Calculated properties

the gas-phase dissociative ionization e⁻ + SiI(NMe2)2 → SiI(NMe2) + NMe2⁺ + 2 e⁻ was studied in ωB97M-V//ωB97X-D3(BJ) (remark: not checked against measurements; a ground state's spin is unsure; the ion is taken intact, though it has a lower isomer), where its thermodynamic energy threshold E_thr at 0 K equals 10.73 eV.
Within CCSD(T)//ωB97X-D3(BJ), the gas-phase ion-pair formation e⁻ + EtCOOH → C2H5⁺ + HOCO⁻ + e⁻ (parent molecule: propionic acid) (remark: not checked against measurements) is found to have a thermodynamic energy threshold E_thr at 0 K of 10.60 eV.
Within B2GP-PLYP-D3(BJ)//ωB97X-D3(BJ), the gas-phase dissociative electron attachment e⁻ + BH(NEt2) → BH + NEt2⁻ (remark: not checked against measurements) is found to have a thermodynamic energy threshold E_thr at 0 K of 4.03 eV.
the gas-phase dissociative ionization e⁻ + N2H4 → N2H3 + H⁺ + 2 e⁻ (parent molecule: hydrazine) was studied in PBE0-D3(BJ)//ωB97X-D3(BJ), where its thermodynamic energy threshold E_thr at 0 K equals 16.91 eV.
Within ωB97M-V//ωB97X-D3(BJ), the reaction BHBr2(g) + e⁻ → BBr2⁻(g) + H(g) (remark: not checked against measurements) is found to have a thermodynamic energy threshold E_thr at 0 K of 2.77 eV.
the electron-induced dipolar dissociation of gaseous Sn(O)H into H⁻ and SnO⁺ was studied in r2SCAN-D4//ωB97X-D3(BJ) (remark: not checked against measurements), where its thermodynamic energy threshold E_thr at 0 K equals 9.85 eV.
dissociative ionization of gas-phase SiF3Br by electron impact to give SiF2Br⁺ + F + 2e⁻ was studied in ωB97M-V//ωB97X-D3(BJ) (remark: not checked against measurements), where its thermodynamic energy threshold E_thr at 0 K equals 15.13 eV.
Within CCSD(T)//ωB97X-D3(BJ), the gas-phase dissociative electron attachment e⁻ + EtOH → CH2OH + CH3⁻ (parent molecule: ethanol) (remark: not checked against measurements) is found to have a thermodynamic energy threshold E_thr at 0 K of 3.62 eV.
the gas-phase dissociative electron attachment e⁻ + AlMe2(OtBu) → AlMe(OtBu) + CH3⁻ was studied in ωB97M-V//ωB97X-D3(BJ) (remark: not checked against measurements), where its thermodynamic energy threshold E_thr at 0 K equals 3.58 eV.
Within B2GP-PLYP-D3(BJ)//ωB97X-D3(BJ), the gas-phase dissociative electron attachment e⁻ + SnH2I2 → SnHI2 + H⁻ (remark: not checked against measurements) is found to have a thermodynamic energy threshold E_thr at 0 K of 2.28 eV.
Within r2SCAN-D4//ωB97X-D3(BJ), the gas-phase dissociative ionization e⁻ + CoFCl → CoCl⁺ + F + 2 e⁻ (remark: not checked against measurements) is found to have a thermodynamic energy threshold E_thr at 0 K of 13.76 eV.
electron-impact ion-pair formation of Bi⁺ and O⁻ from gas-phase BiO was studied in ωB97M-V//ωB97X-D3(BJ) (remark: not checked against measurements; an atom's spin-orbit lowering may be too small), where its thermodynamic energy threshold E_thr at 0 K equals 9.27 eV.
the gas-phase ion-pair formation e⁻ + RuBr(CO)3 → RuBr(CO)2⁻ + CO⁺ + e⁻ was studied in r2SCAN-D4//ωB97X-D3(BJ) (remark: not checked against measurements), where its thermodynamic energy threshold E_thr at 0 K equals 12.45 eV.
Within ωB97M-V//ωB97X-D3(BJ), the electron-induced dipolar dissociation of gaseous CH2F into F⁻ and CH2⁺ (remark: not checked against measurements) is found to have a thermodynamic energy threshold E_thr at 0 K of 12.11 eV.
the gas-phase dissociative electron attachment e⁻ + SiF3(StBu) → SiF3⁻ + StBu was studied in PBE0-D3(BJ)//ωB97X-D3(BJ) (remark: not checked against measurements), where its thermodynamic energy threshold E_thr at 0 K equals 1.66 eV.
the gas-phase dissociative ionization e⁻ + CoOCl2 → CoCl2⁺ + O + 2 e⁻ was studied in B2GP-PLYP-D3(BJ)//ωB97X-D3(BJ) (remark: not checked against measurements), where its thermodynamic energy threshold E_thr at 0 K equals 11.66 eV.
Within r2SCAN-D4//ωB97X-D3(BJ), the gas-phase dissociative electron attachment e⁻ + Cr(acac)2 → Cr(acac) + acac⁻ (acac: acetylacetonato) (remark: not checked against measurements) is found to have a thermodynamic energy threshold E_thr at 0 K of 2.71 eV.
Within ωB97M-V//ωB97X-D3(BJ), the gas-phase dissociative electron attachment e⁻ + BMe2(PH3) → BMe(PH3)⁻ + CH3 (remark: not checked against measurements) is found to have a thermodynamic energy threshold E_thr at 0 K of 3.73 eV.
Within B2GP-PLYP-D3(BJ)//ωB97X-D3(BJ), dissociative electron capture by gaseous MoSCl2 to give MoCl2 + S⁻ (remark: not checked against measurements; spin-contaminated) is found to have a thermodynamic energy threshold E_thr at 0 K of 2.76 eV.
Within ωB97M-V//ωB97X-D3(BJ), the gas-phase ion-pair formation e⁻ + ZnEt(NEtMe) → ZnEt⁻ + NEtMe⁺ (rearranged) + e⁻ (remark: not checked against measurements) is found to have a thermodynamic energy threshold E_thr at 0 K of 7.36 eV.
the gas-phase dissociative ionization e⁻ + SnH2(PH3) → SnH(PH3) + H⁺ + 2 e⁻ was studied in CCSD(T)//ωB97X-D3(BJ) (remark: not checked against measurements), where its thermodynamic energy threshold E_thr at 0 K equals 16.28 eV.
Within ωB97M-V//ωB97X-D3(BJ), the gas-phase dissociative ionization e⁻ + Zr(NMe2) → Zr⁺ + NMe2 + 2 e⁻ (remark: not checked against measurements; a ground state's spin is unsure; an atom's spin-orbit lowering may be too small) is found to have a thermodynamic energy threshold E_thr at 0 K of 9.98 eV.
Within B2GP-PLYP-D3(BJ)//ωB97X-D3(BJ), the gas-phase ion-pair formation e⁻ + RuMe(CO)2 → Ru(CO)2⁺ + CH3⁻ + e⁻ (remark: not checked against measurements) is found to have a thermodynamic energy threshold E_thr at 0 K of 9.84 eV.
Within PBE0-D3(BJ)//ωB97X-D3(BJ), the gas-phase dissociative ionization e⁻ + Ir(dmae)2 → Ir(dmae)⁺ + dmae + 2 e⁻ (dmae: 2-dimethylaminoethoxo) (remark: not checked against measurements) is found to have a thermodynamic energy threshold E_thr at 0 K of 11.59 eV.
the electron-induced dipolar dissociation of gaseous SbFBr2 into F⁻ and SbBr2⁺ was studied in r2SCAN-D4//ωB97X-D3(BJ) (remark: not checked against measurements), where its thermodynamic energy threshold E_thr at 0 K equals 9.36 eV.
Within PBE0-D3(BJ)//ωB97X-D3(BJ), the gas-phase dissociative electron attachment e⁻ + GaCl3(SMe2) → GaCl2(SMe2)⁻ + Cl (remark: not checked against measurements) is found to have a thermodynamic energy threshold E_thr at 0 K of 1.95 eV.
dissociative electron capture by gaseous MoO2HCl to give MoO2Cl + H⁻ was studied in ωB97M-V//ωB97X-D3(BJ) (remark: not checked against measurements), where its thermodynamic energy threshold E_thr at 0 K equals 2.15 eV.
the gas-phase dissociative electron attachment e⁻ + Se(tBu)Cl → Se(tBu)⁻ + Cl was studied in ωB97M-V//ωB97X-D3(BJ) (remark: not checked against measurements), where its thermodynamic energy threshold E_thr at 0 K equals 0.89 eV.
the gas-phase dissociative ionization e⁻ + InMe2Cl → InMeCl⁺ + CH3 + 2 e⁻ was studied in r2SCAN-D4//ωB97X-D3(BJ) (remark: not checked against measurements), where its thermodynamic energy threshold E_thr at 0 K equals 9.41 eV.
Within r2SCAN-D4//ωB97X-D3(BJ), the polar dissociation of an isolated SiH3(CF3) molecule to SiH3⁺ and CF3⁻ by electron impact (remark: not checked against measurements) is found to have a thermodynamic energy threshold E_thr at 0 K of 10.14 eV.
Within PBE0-D3(BJ)//ωB97X-D3(BJ), dissociative electron capture by gaseous SnCl3(NiPr2) to give SnCl2(NiPr2) + Cl⁻ (remark: not checked against measurements) is found to have a thermodynamic energy threshold E_thr at 0 K of -0.30 eV.
the gas-phase ion-pair formation e⁻ + Sn(nBu)Cl3 → SnCl3⁻ + nBu⁺ (rearranged) + e⁻ was studied in B2GP-PLYP-D3(BJ)//ωB97X-D3(BJ) (remark: not checked against measurements), where its thermodynamic energy threshold E_thr at 0 K equals 5.77 eV.